Simulation summary

With rev-vdW-DF2//r2SCAN+rVV10, we obtain for the etch reaction Ni(s) + 2 HCl(g) + PMe3(g) → NiCl2(PMe3)(g) + H2(g) of bulk-phase Ni (Fm-3m) (remark: only r2SCAN+rVV10 has a lab check's verdict; a structure isn't fully relaxed; another spin state is close in energy) an overall reaction energy, normalized per atom removed of -0.51 eV. Calculations on the reaction Zr* + 4 F* + 4 HCOOH(g) → Zr(HCOO)4(g) + 4 HF(g) at the added Zr atom (originally bonded to 6 F) on β-ZrF4(100) with one added ZrF4 unit (1.54 nm² cell) with ωB97M-V//r2SCAN+rVV10 (remark: r2SCAN+rVV10 missed its lab check on which materials etch) yield an overall reaction energy, normalized per atom removed of 2.73 eV. Calculations on the reaction Hf* + 4 Cl* + 3 Htfac(g) → Hf vacancy + HfCl(tfac)3(g) + 3 HCl(g) (tfac = trifluoroacetylacetonate) at a top Hf atom (originally bonded to 4 O and 3 Cl) on chlorinated m-HfO2(-111) with 9.2 Cl/nm² (in-plane supercell area: 1.31 nm2) with rev-vdW-DF2//r2SCAN+rVV10 (remark: r2SCAN+rVV10 missed its lab check on which materials etch; includes the strain of a crowded layer; may include a rearrangement of the surface) yield an overall reaction energy, normalized per atom removed of 0.08 eV. Calculations on the reaction Al* + 3 F* + 2 CH3CN(g) → Al vacancy + AlF3(CH3CN)2(g) at a top Al atom (originally bonded to 3 F and 3 O) on fluorinated α-Al2O3(0001), with 10.2 F per nm² (in a rebuilt form of the surface, 1.37 nm² cell) with rev-vdW-DF2//r2SCAN+rVV10 (remark: not checked against measurements; the surface has many rebuilt forms, and lower ones may exist) yield an overall reaction energy, normalized per atom removed of 2.35 eV. Calculations on the reaction Sn* + 4 F* + 3 NH3(g) → Sn vacancy + SnF(NH2)3(g) + 3 HF(g) at a top Sn atom (originally bonded to 5 O and 1 F) on fluorinated rutile SnO2(110), with 9.3 F per nm² (1.29 nm² cell) with rev-vdW-DF2//r2SCAN+rVV10 (remark: r2SCAN+rVV10 missed its lab check on which materials etch; sensitive to the slab's thickness) yield an overall reaction energy, normalized per atom removed of 6.01 eV. With HSE06-D3(BJ)//r2SCAN+rVV10, we obtain for the etch reaction CaF2(s) + 2 H(Me2amd)(g) → Ca(Me2amd)2(g) + 2 HF(g) (Me2amd = N,N'-dimethylacetamidinate) of CaF2(s) (Fm-3m) (remark: only r2SCAN+rVV10 has a lab check's verdict) an overall reaction energy, normalized per atom removed of 5.08 eV. With r2SCAN+rVV10, we obtain for the reaction Ga* + 3 F* + Zn(C2H5)2(g) → Ga vacancy + GaF2(C2H5)(g) + ZnF(C2H5)(g) at a top Ga atom (originally bonded to 5 F) on amorphous-phase GaF3 (in-plane supercell area: 1.39 nm2) (remark: this method missed its lab check on which materials etch; one site of one small amorphous model) an overall reaction energy, normalized per atom removed of 2.38 eV. Calculations on the reaction Zr* + 4 F* + 3 CH3OH(g) → Zr vacancy + ZrF(OCH3)3(g) + 3 HF(g) at a top Zr atom (originally bonded to 6 F; already out on the surface, 6.4 Å from its lattice site) on surface-fluorinated monoclinic ZrO2(-111) (F coverage: 18.0 atoms/nm²) (rebuilt surface structure, A_cell = 1.33 nm²) with r2SCAN+rVV10 (remark: this method missed its lab check on which materials etch; the surface has many rebuilt forms, and lower ones may exist; the surface is metastable, as it has a lower form) yield an overall reaction energy, normalized per atom removed of 3.89 eV. With ωB97M-V//r2SCAN+rVV10, we obtain for the reaction Ni* + 2 HCl(g) + 2 pyridine(g) → Ni vacancy holding 2 H + NiCl2(py)2(g) (py = pyridine) at a top Ni atom (originally bonded to 5 O) on bare NiO(100) surface (in-plane supercell area: 1.38 nm2) (remark: not checked against measurements; a structure isn't fully relaxed; another spin state is close in energy) an overall reaction energy, normalized per atom removed of -1.82 eV. With RPBE//r2SCAN+rVV10, we obtain for the reaction Y* + 3 Htfac(g) → Y vacancy holding 3 H + Y(tfac)3(g) (tfac = trifluoroacetylacetonate) at a top Y atom (originally bonded to 5 O) on (111)-oriented bixbyite Y2O3 with a clean surface (in-plane supercell area: 1.94 nm2) (remark: r2SCAN+rVV10 missed its lab check on which materials etch) an overall reaction energy, normalized per atom removed of -1.69 eV. With RPBE//r2SCAN+rVV10, we obtain for the reaction Zn* + 2 F* + 2 N2H4(g) → Zn vacancy + ZnF2(N2H4)2(g) at a top Zn atom (originally bonded to 5 F) on (110) facet of ZnF2 (in-plane supercell area: 1.65 nm2) (remark: not checked against measurements) an overall reaction energy, normalized per atom removed of 0.52 eV. Calculations on the etch reaction SnF4(s) + 4 NH3(g) → Sn(NH2)4(g) + 4 HF(g) of SnF4(s) (I4/mmm) with ωB97M-V//r2SCAN+rVV10 (remark: only r2SCAN+rVV10 has a lab check's verdict) yield an overall reaction energy, normalized per atom removed of 3.99 eV. Calculations on the reaction Al* + 3 F* + 3 CF3COOH(g) → Al vacancy + Al(CF3COO)3(g) + 3 HF(g) at a top Al atom (originally bonded to 5 F) on α-AlF3(01-12), five-coordinated site (in-plane supercell area: 1.92 nm2) with RPBE//r2SCAN+rVV10 (remark: r2SCAN+rVV10 missed its lab check on which materials etch) yield an overall reaction energy, normalized per atom removed of 3.71 eV. Calculations on the reaction Ti* + 4 F* + 2 NH3(g) → Ti vacancy + TiF4(NH3)2(g) at a top Ti atom (originally bonded to 4 O and 2 F) on anatase TiO2(101) covered with 10.3 F per nm² (in-plane supercell area: 1.16 nm2) with r2SCAN+rVV10 (remark: not checked against measurements) yield an overall reaction energy, normalized per atom removed of 2.01 eV. With HSE06-D3(BJ)//r2SCAN+rVV10, we obtain for the reaction Hf* + 4 F* + 2 Sn(acac)2(g) → Hf vacancy + HfF2(acac)2(g) + 2 SnF(acac)(g) at a top Hf atom (originally bonded to 6 F) on amorphous HfOF2 (1.39 nm² cell) (remark: r2SCAN+rVV10 missed its lab check on which materials etch; one site of one small amorphous model) an overall reaction energy, normalized per atom removed of 1.53 eV. With r2SCAN+rVV10, we obtain for the reaction Fe* + 2 HCl(g) + 2 NH3(g) → FeCl2(NH3)2(g) + H2(g) at the added Fe atom (originally bonded to 4 Fe) on Fe(110) with a single adatom (in-plane supercell area: 1.44 nm2) (remark: not checked against measurements) an overall reaction energy, normalized per atom removed of -2.18 eV. With RPBE//r2SCAN+rVV10, we obtain for the reaction Cd* + 2 F* + 2 Sn(acac)2(g) → Cd vacancy + Cd(acac)2(g) + 2 SnF(acac)(g) at a top Cd atom (originally bonded to 7 F) on (111) facet of CdF2 (in-plane supercell area: 1.50 nm2) (remark: r2SCAN+rVV10 missed its lab check on which materials etch) an overall reaction energy, normalized per atom removed of 0.96 eV. Calculations on the etch reaction LaCl3(s) + H2(g) → LaHCl2(g) + HCl(g) of LaCl3(s) (P63/m) with r2SCAN+rVV10 yield an overall reaction energy, normalized per atom removed of 5.99 eV. Calculations on the reaction Co* + 2 Cl* + 2 HNMe2(g) → Co vacancy + Co(NMe2)2(g) + 2 HCl(g) at a top Co atom (originally bonded to 5 Cl) on CoCl2(10-14) (1.49 nm² cell) with r2SCAN+rVV10 (remark: this method missed its lab check on which materials etch) yield an overall reaction energy, normalized per atom removed of 4.88 eV. Calculations on the etch reaction ZnCl2(s) + 2 SMe2(g) → ZnCl2(SMe2)2(g) of ZnCl2(s) (Pna21) with rev-vdW-DF2//r2SCAN+rVV10 (remark: only r2SCAN+rVV10 has a lab check's verdict) yield an overall reaction energy, normalized per atom removed of -0.19 eV. With r2SCAN+rVV10, we obtain for the etch reaction MnCl2(s) + HBr(g) → MnClBr(g) + HCl(g) of MnCl2(s) (R-3m) an overall reaction energy, normalized per atom removed of 2.19 eV. With HSE06-D3(BJ)//r2SCAN+rVV10, we obtain for the reaction In* + 3 F* + 3 Hdmae(g) → In vacancy + In(dmae)3(g) + 3 HF(g) (dmae = 2-dimethylaminoethoxide) at a top In atom (originally bonded to 3 O and 3 F) on fluorinated (111) surface of cubic bixbyite In2O3, 3.4 F atoms/nm² (in-plane supercell area: 1.78 nm2) (remark: r2SCAN+rVV10 missed its lab check on which materials etch) an overall reaction energy, normalized per atom removed of 5.38 eV. With rev-vdW-DF2//r2SCAN+rVV10, we obtain for the etch reaction ZrF4(s) + PEt3(g) → ZrF4(PEt3)(g) of bulk ZrF4 (C2/c) (remark: only r2SCAN+rVV10 has a lab check's verdict) an overall reaction energy, normalized per atom removed of 1.04 eV. Calculations on the reaction Cu* + HCl(g) + 2 CO(g) → Cu vacancy holding 1 H + CuCl(CO)2(g) at a top Cu atom (originally bonded to 1 O) on bare Cu2O(111) (1.24 nm² cell) with r2SCAN+rVV10 (remark: not checked against measurements; its electronic state is in doubt) yield an overall reaction energy, normalized per atom removed of -1.22 eV. With rev-vdW-DF2//r2SCAN+rVV10, we obtain for the etch reaction MgF2(s) + CH3SH(g) → MgF(SCH3)(g) + HF(g) of MgF2(s) (P42/mnm) (remark: only r2SCAN+rVV10 has a lab check's verdict) an overall reaction energy, normalized per atom removed of 4.52 eV. Calculations on the reaction Mg* + 2 F* + CH4(g) → Mg vacancy + MgF(CH3)(g) + HF(g) at a top Mg atom (originally bonded to 3 O and 3 F) on fluorinated MgO(111), with 13.1 F per nm² (1.22 nm² cell) with rev-vdW-DF2//r2SCAN+rVV10 (remark: r2SCAN+rVV10 missed its lab check on which materials etch) yield an overall reaction energy, normalized per atom removed of 8.25 eV.